Computed values

r2SCAN meta-GGA run on WMo2Co in R-3m, rhombohedral finished: heat of formation = 0.42 eV atom⁻¹
GGA-PBEsol run on K2NaTa3O9 in P-3m1 finished: heat of formation = -2.74 eV atom⁻¹
DFT-LDA run on SbSe2 in C2/m, monoclinic, initialized in the C2/m phase (remark: doubtful: it includes the strain energy of another functional's geometry) finished: heat of formation = -0.19 eV atom⁻¹
PET-OMAD-S (machine-learned potential) run on Sr2ZnAsSb in Cmc21, orthorhombic finished: heat of formation = -0.91 eV atom⁻¹
SevenNet-l3i5 (machine-learned potential) run on ZnRhTe in F-43m, cubic finished: heat of formation = -0.40 eV atom⁻¹
GGA-PBEsol run on BaZn2P2 in P-3m1, trigonal finished: heat of formation = -0.67 eV atom⁻¹
WC run on SrCd2As2 in P-3m1, trigonal (remark: doubtful: it includes the strain energy of another functional's geometry) finished: heat of formation = -0.62 eV atom⁻¹
GGA-PBEsol run on ordered Hg0.5Cd0.5Se0.25Te0.75 in P3m1, trigonal finished: heat of formation = -0.26 eV atom⁻¹